self-consistent phonons (a learned potential corrected by r²SCAN+rVV10, on DFT's structure as the potential relaxed it when warm) predicts that Tl2ReTcS4 (P1) (temperature: 300) has a lowest static mode wavenumber in the superlattice at 300 K from SCPH using an r2SCAN-corrected machine-learned force field of 3 cm⁻¹, a static frequency of the softest cell-doubling mode at 300 K (SCPH, r2SCAN-corrected potential) of 3 cm⁻¹, a static frequency of the lowest Γ-point optical phonon at 300 K from SCPH with an r2SCAN-corrected potential of 20 cm⁻¹, a static ω of the lowest optical phonon at Γ (if polar, T = 300 K, SCPH, r²SCAN-corrected ML potential) of 20 cm⁻¹, a σ^A (300 K, SCPH, r²SCAN+rVV10-corrected ML potential) of 0.18 and a V(300 K) from SCPH with an ML potential corrected to r²SCAN of 23.79 Å3/atom.